DFT results

| formula | space group | case | method | result | lab value |
|---|---|---|---|---|---|
| Cd3Sn3Se5Te | P3m1, no. 156 | - | MACE-MPA-0 (machine-learned potential) | G_VRH 17.25 GPa; Young's modulus E in the Hill approximation 46.14 GPa; elastic stiffness constant C11 68.73 GPa; elastic stiffness constant C12 36.74 GPa; elastic stiffness constant C13 36.56 GPa; elastic stiffness constant C33 67.37 GPa | - |
| Al2GaIn2N5 | I-4m2, no. 119 | - | PET-OMAD-S (machine-learned potential) | G_VRH 76.32 GPa; Young's modulus E in the Hill approximation 198.3 GPa; elastic stiffness constant C11 294.8 GPa; elastic stiffness constant C12 65.91 GPa; elastic stiffness constant C13 134.9 GPa; elastic stiffness constant C33 219.6 GPa | - |
| RhCo2Ir9 | P4/mmm | - | MACE-MPA-0 (machine-learned potential) | G_VRH 201.4 GPa; Young's modulus E in the Hill approximation 509.3 GPa; elastic stiffness constant C11 576.3 GPa; elastic stiffness constant C12 256.6 GPa; elastic stiffness constant C13 252.3 GPa; elastic stiffness constant C33 566.5 GPa | - |
| Ba4CaTe5 | R-3m | - | PET-OMat-S (machine-learned potential) | G_VRH 16.80 GPa; Young's modulus E in the Hill approximation 42.33 GPa; elastic stiffness constant C11 49.52 GPa; elastic stiffness constant C12 16.51 GPa; elastic stiffness constant C13 21.55 GPa; elastic stiffness constant C33 46.32 GPa | - |
| Cs3SF | Pm-3m, no. 221 | - | LDA | G_VRH 13.14 GPa; Young's modulus E in the Hill approximation 34.65 GPa; elastic stiffness constant C11 66.13 GPa; elastic stiffness constant C12 14.73 GPa; elastic stiffness constant C44 8.09 GPa | - |
| Al4Cu3Ru | P4/mmm, no. 123 | - | MACE-MPA-0 (machine-learned potential) | G_VRH 50.09 GPa; Young's modulus E in the Hill approximation 135.0 GPa; elastic stiffness constant C11 235.2 GPa; elastic stiffness constant C12 69.67 GPa; elastic stiffness constant C13 131.1 GPa; elastic stiffness constant C33 196.6 GPa | - |
| SnMg2SiN4 | I-4, no. 82 | - | MACE-MPA-0 (machine-learned potential) | G_VRH 73.66 GPa; Young's modulus E in the Hill approximation 188.0 GPa; elastic stiffness constant C11 195.5 GPa; elastic stiffness constant C12 101.8 GPa; elastic stiffness constant C13 117.2 GPa; elastic stiffness constant C33 196.1 GPa | - |
| HgNb4C2As | P-6m2, no. 187 | - | PET-OMAD-S (machine-learned potential) | G_VRH 93.71 GPa; Young's modulus E in the Hill approximation 239.0 GPa; elastic stiffness constant C11 284.3 GPa; elastic stiffness constant C12 99.69 GPa; elastic stiffness constant C13 133.8 GPa; elastic stiffness constant C33 295.1 GPa | - |
| V5RhCd2 | P-4m2 | - | MACE-MPA-0 (machine-learned potential) | G_VRH 26.94 GPa; Young's modulus E in the Hill approximation 75.97 GPa; elastic stiffness constant C11 232.1 GPa; elastic stiffness constant C12 79.45 GPa; elastic stiffness constant C13 105.5 GPa; elastic stiffness constant C33 222.4 GPa | - |
| 2H-SiC | - | - | r²SCAN | G_VRH 202.4 GPa; Young's modulus E in the Hill approximation 468.5 GPa; elastic stiffness constant C11 535.5 GPa; elastic stiffness constant C12 105.9 GPa; elastic stiffness constant C13 47.45 GPa | SiC (phase not stated): shear modulus = 190 GPa (typical value); SiC (α, P63mc): Young's modulus = 466 GPa (ceramic, sintered, Hexoloy) |
| Fe6Pd | C2/m, no. 12 | - | EAM (force field) | G_VRH 74.89 GPa; Young's modulus E in the Hill approximation 196.6 GPa; VRH Poisson's ratio 0.312; speed of sound (longitudinal, polycrystalline) 5.611 km/s; transverse acoustic velocity vT in polycrystalline form 2.931 km/s; θD from elastic constants 426.3 K | - |
| Sn4Pb | P-3m1 | on the lattice of In4Pb | MACE-MPA-0 (machine-learned potential) | G_VRH 6.26 GPa; Young's modulus E in the Hill approximation 17.91 GPa; elastic stiffness constant C11 52.38 GPa; elastic stiffness constant C12 39.37 GPa; elastic stiffness constant C13 34.34 GPa; elastic stiffness constant C33 64.18 GPa | - |